crystal; space group; theory; result
Pd2Pt3Cu2; C2/m; r²SCAN; field gradient's asymmetry (Pd) 0.18
CuVTe2; P21/m; r2SCAN + spin-orbit coupling; orbital moments (spins along [1 0 0.17], V) -0.012 μB
IrV2S4; #12; r2SCAN + spin-orbit coupling; "orbital moments (spins along [−0.03 1 0.51], Ir) -0.022 μB; orbital moments (spins along [−0.03 1 0.51], V) 0.005 μB; orbital moments (spins along [0.79 −0.27 1], Ir) -0.016 μB; orbital moments (spins along [0.79 −0.27 1], V) -0.003 μB"
Pd2PtGe; #69; r²SCAN; "field gradient Vzz (Pt) -18.0 ×10²¹ V/m²; field gradient's asymmetry (Pt) 0.54"